Calculated properties

Q: What does r2SCAN ΔSCF on r2SCAN+rVV10 geometries give for a surface Al atom (bonded to 9 Al, and to O of the adsorbate; 0.2 Å above the adsorbate-free surface's top heavy atom) beside intact adsorbed Si(OEt)4 on clean Al(111) (adsorbate coverage of 0.91 per nm²) (remark: its lab check passed, but had no case like this)?
A: The Al 2p3/2 core-level binding energy (CLBE, Fermi-level reference, aligned to one measured peak) is 73.06 eV, the Al 2p3/2 core-level shift with respect to the substrate line is 0.41 eV, the Al 2p3/2 CLS in the initial-state approximation, relative to the substrate peak is 0.48 eV and the relaxation contribution to the Al 2p3/2 chemical shift with respect to the substrate peak is -0.07 eV.

Task: estimate the PBEsol ΔSCF on r2SCAN+rVV10 geometries result for a surface Al atom (bonded to 3 N, and to N of the adsorbate; level with the adsorbate-free surface's top heavy atom; one of 3 alike) beside the adsorbed product of the step Ti(NMe2)4 → Ti(NMe2)3* + NMe2* on pristine AlN(10-10) (adsorbate coverage of 1.08 per nm²) (remark: its lab check passed, but had no case like this; its calibration, in a metal, may not carry over; the product may have lower forms).
Answer: BE(Al 2p3/2) relative to E_vac of the surface prior to adsorption (single-line experimental calibration) 77.79 eV

Q: What does PBEsol ΔSCF on r2SCAN+rVV10 geometries give for a surface Al atom (bonded to 5 O, and to O of the adsorbate; 1.8 Å below the adsorbate-free surface's top heavy atom) beside intact adsorbed 2,2,6,6-tetramethyl-3,5-heptanedione (enol) on amorphous Al2O3 with 7.2 OH per nm² (coverage 0.45 per nm²) (remark: its lab check passed, but had no case like this; one small patch, and a learned potential made the glass; the surface is metastable, as it has a lower form; its calibration, in a metal, may not carry over)?
A: The BE(Al 2p3/2) relative to E_vac of the surface prior to adsorption (single-line experimental calibration) is 79.75 eV.